Calculated properties

formula; symmetry; case; functional; remark; result
NbO6Sr2Ti; I4/m; Ca on the Sr site, 1-in-6 replacement; DFT (PBEsol); -; D(E) averaged from about 0.4 eV below to about 0.4 eV above EF 0.216 states/eV per atom
Be5Zr; P6/mmm; -; AM05; -; D(E) averaged from about 0.4 eV below to about 0.4 eV above EF 0.255 states/eV per atom
Os; Cmcm; -; DFT (PBE); -; "D(E) averaged from about 0.4 eV below to about 0.4 eV above EF 0.625 states/eV per atom; direction-averaged Drude plasma frequency 8.357 eV; product of resistivity and electron mean free path, averaged over directions 5.605 10⁻¹⁶ Ω m²"
SiSn; Pm; -; DFT (PBE); -; D(E) averaged from about 0.4 eV below to about 0.4 eV above EF 0.119 states/eV per atom
Mn2CoCuSb2; R3m; neutral Co vacancy, 24-atom cell; DFT (PBEsol); -; "D(E) averaged from about 0.4 eV below to about 0.4 eV above EF 0.400 states/eV per atom; spin polarisation of the electronic states near the Fermi level 31.99 %; M_tot per cell 33 μ_B; maximum site-projected spin moment 3.894 μ_B"
CSi5; C2/m; P substituting for C, 1 in 6; DFT (PBE); -; D(E) averaged from about 0.4 eV below to about 0.4 eV above EF 0.097 states/eV per atom
Nb3S4Te4W; R3m; -; PBE+D3(BJ); doubtful; D(E) averaged from about 0.4 eV below to about 0.4 eV above EF 0.586 states/eV per atom
NbWCN; Pmm2; neutral C-on-N antisite, 32-atom cell; r2SCAN+SOC; -; D(E) averaged from about 0.4 eV below to about 0.4 eV above EF 0.142 states/eV per atom